ZnBeS₂ [R3m] | r²SCAN | volume per atom: 17.0 Å³/atom
Ta₃Ni₄Si₄ [Immm] | r²SCAN | G: 110 GPa | elastic modulus (E): 284 GPa | transverse contraction ratio: 0.29 | D_calc: 10.3 g/cm³ | bulk modulus (K): 227 GPa | universal elastic anisotropy index: 0.29
Mg₂RhIn₃ [Pmma] | r²SCAN | reflectance (λ = 450 nm): 62 % | reflectance (λ = 550 nm): 65 % | reflectance (λ = 633 nm): 64 % | reflectance (λ = 650 nm): 64 %
Bi(TeO₃)F [Pca2₁] | r²SCAN | calculated smallest direct band-gap energy Eg,dir: 3.78 eV | calculated electronic band gap Eg with SOC included: 3.29 eV